First-principles data

We ran LAK on r²SCAN geometries on a Ga atom (bonded to 4 O at 1.81 to 1.89 Å) (the higher in coupling of 2 such) in amorphous In-Ga-Zn-O (In:Ga:Zn = 1:4:1) (pristine, quenched model 8) (remark: such values missed their lab check; a learned potential made the glass) and found that its gallium-71 quadrupolar coupling C_Q is -16.7 MHz.
When a Ga atom (bonded to 4 O and 1 H; to 4 O without the defect; 1.89 Å from the defect) at interstitial H (charge -1; as H on metal; nearest metals In at 1.8 Å, Ga at 1.9 Å, Ga at 2.6 Å, In at 2.7 Å and Ga at 3.2 Å) in non-crystalline In-Ga oxide of metal composition In:Ga = 1:2 is calculated with LAK on r²SCAN geometries (remark: such values missed their lab check; a learned potential made the glass; usually not the lowest form at this charge), the gallium-71 quadrupolar coupling C_Q is 20.7 MHz.
When a Ga atom (neighbours O at 1.78, 1.87, 1.94 and 1.95 Å; nearest metal Ga at 2.84 Å; 3.63 Å from the defect) at an O vacancy (charge +2; the missing O was bonded to 3 Ga; nearest metals Ga at 2.3 Å, Ga at 2.4 Å, Ga at 2.7 Å, Zn at 2.9 Å and Ga at 3.1 Å) in non-crystalline Ga-Zn oxide of metal composition Ga:Zn = 2:1 is calculated with r2SCAN (remark: such values missed their lab check; a learned potential made the glass; includes a lasting rearrangement of the glass), the gallium-71 quadrupolar coupling C_Q is -29.1 MHz and the EFG asymmetry parameter η is 0.73.
When a Ga atom (bonded to 4 O; 2.54 Å from the defect) at an O vacancy with one H 3.3 Å away (charge -1; as H on metal; the missing O was bonded to 1 In and 2 Ga; the metals nearest to the vacant site are In at 1.5 Å, Ga at 1.7 Å, Ga at 2.7 Å, Ga at 3.5 Å and In at 3.7 Å) in non-crystalline In-Ga oxide of metal composition In:Ga = 1:1 is calculated with LAK on r²SCAN geometries (remark: such values missed their lab check; a learned potential made the glass; metals trap two of the electrons, and in HSE06 such forms are almost never as stable as charge +1), the gallium-71 quadrupolar coupling C_Q is 22.2 MHz.
When a Ga atom (bonded to 4 O; 3.24 Å from the defect) at an O vacancy with one H 3.5 Å away (charge -1; as H on metal; the missing O was bonded to 1 In, 1 Ga and 1 Zn; the metals nearest to the vacant site are Zn at 1.7 Å, In at 1.9 Å, In at 2.4 Å, Zn at 3.3 Å and In at 3.4 Å) in amorphous In-Ga-Zn-O (In:Ga:Zn = 2:1:2) is calculated with r2SCAN (remark: such values missed their lab check; a learned potential made the glass; it may ionize in a larger cell; metals trap two of the electrons, and in HSE06 such forms are almost never as stable as charge +1), the gallium-71 quadrupolar coupling C_Q is -12.9 MHz and the EFG asymmetry parameter η is 0.82.
When a Ga atom (bonded to 4 O at 1.84 to 1.92 Å) in amorphous In-Ga-Zn-O (In:Ga:Zn = 1:2:1) (pristine, quenched model 8) is calculated with r²SCAN with semicore states (remark: such values missed their lab check; a learned potential made the glass), the gallium-71 quadrupolar coupling C_Q is 18.6 MHz.
We ran HSE06 on r²SCAN geometries on a Ga atom (bonded to 3 O and 1 H; to 4 O without the defect; 1.68 Å from the defect) at an O vacancy holding two H (charge 0; as two H on metals; the missing O was bonded to 3 Ga; nearest metals Ga at 1.9 Å, Ga at 2.0 Å, Ga at 2.1 Å, Ga at 3.7 Å and Ga at 3.9 Å) in non-crystalline In-Ga oxide of metal composition In:Ga = 1:5 (remark: such values missed their lab check; a learned potential made the glass) and found that its gallium-71 quadrupolar coupling C_Q is -24.8 MHz.
When a Ga atom (neighbours O at 1.78, 1.80, 1.87 and 1.90 Å; nearest metal Ga at 2.99 Å; 2.41 Å from the defect) at interstitial H (charge +1; as a hydroxyl; nearest metals Ga at 2.4 Å, Ga at 2.4 Å, Ga at 2.8 Å, Ga at 3.0 Å and Ga at 3.3 Å) in a-Ga₂O₃ is calculated with HSE06 on r²SCAN geometries (remark: such values missed their lab check; a learned potential made the glass), the gallium-71 quadrupolar coupling C_Q is 25.4 MHz and the EFG asymmetry parameter η is 0.64.